crystal, symmetry, system, method, excess relaxation volume of the pair over the two separated defects combined [Å^3], greatest distance moved by a host atom [angstrom], Bader charge on Al [e], shortest aluminum-copper distance [angstrom], displacement of Al from the ideal lattice site [angstrom], Bader charge on Si [e]
Cu, Fm-3m, "Al-Si pair (Al on Cu's site and Si on Cu's site), 108-site supercell, 4.40 Å apart, on lattice sites 4.37 Å apart, sharing 2 host neighbours", r2SCAN, -0.3, 0.03, 1.75, 2.53, 0.01, 0.10